GeS2 (Fdd2), substitutional Co on the Ge site (Co_Ge) (site 1 of 2), sublattice concentration 1/12 by DFT (LDA) => total spin magnetic moment of the cell 1.014 μ_B, largest single-site spin moment (m_max) 0.724 μ_B
RbCaCl3 (R3c), neutral Rb antisite on the Ca site (Rb_Ca), 40-site supercell by DFT-r2SCAN => total spin magnetic moment of the cell 1 μ_B, largest single-site spin moment (m_max) 0.103 μ_B
HfS3 (P21/m), Bi substituting for Hf, 1 in 8 by rVV10 => total spin magnetic moment of the cell 0.996 μ_B, largest single-site spin moment (m_max) 0.111 μ_B
K2SrSnBr6 (R3), Sb substituting for Sn, 1 in 4 by r2SCAN+rVV10 => total spin magnetic moment of the cell 1 μ_B, largest single-site spin moment (m_max) 0.458 μ_B